Calculated properties

crystal & space group & functional & result \\
\hline
zirconium trichloride (ZrCl$_3$) & #12 & r²SCAN+rVV10 & m$_h$* along b 1.7 m0; hole eff. mass (12° from a) 3.9 m0; m* of holes at 12° from the normal to (001) 20 m0 \\
KAmO2(CO3) & P63/mmc & r2SCAN meta-GGA & ab-plane hole mass 1.2 m0 \\
LiAcTeO5 & C2/c & r2SCAN meta-GGA & hole effective mass at 7 degrees from the direction perpendicular to the bc plane 2.2 m0; m$_h$* along b 3.9 m0; m* of holes at 7° from the c-axis 13 m0 \\
olivine-type CaCoGeO$_4$ & - & r²SCAN+U & m$_h$* along b 1.2 m0; m*$_h$,∥c 6.1 m0; hole mass along the a-axis 10 m0 \\
Rb2Ce2HfS6 & C2/m & r²SCAN+rVV10 & m$_h$* along b 26 m0; hole mass along the a-axis 33 m0 \\
Br$_6$CsNpRb & #163 & r²SCAN+rVV10 & ab-plane hole mass 21 m0; m*$_h$,∥c 3.6 m0 \\
C13H20O7 & P21 & r²SCAN+rVV10 & m$_h$* along b 22 m0; m$_h$* along [10−1] 33 m0 \\
GeLi$_2$S$_4$Zr & #10 & r2SCAN meta-GGA & m* of holes at 2° from the c-axis 0.20 m0; m$_h$* along b 0.82 m0; hole effective mass at 2 degrees from the direction perpendicular to the bc plane 1.9 m0 \\
MgO$_{12}$P$_3$TiV & #9 & r²SCAN+U & m* of holes at 12° from the c-axis 6.3 m0; m$_h$* along b 6.8 m0; hole effective mass at 12 degrees from the direction perpendicular to the bc plane 30 m0 \\
AcIO$_5$ & #15 & r2SCAN meta-GGA & hole effective mass at 4 degrees from the direction perpendicular to the bc plane 3.1 m0; m$_h$* along b 4.8 m0; m* of holes at 4° from the c-axis 12 m0 \\
BaBr$_8$Fe$_2$K & #1 & r²SCAN+U+rVV10 & hole eff. mass (5° from a) 15 m0; m$_h$* (5° from b*) 49 m0 \\
Rb4PoSe & P4/mmm & r²SCAN+rVV10 & ab-plane hole mass 4.4 m0; m*$_h$,∥c 20 m0 \\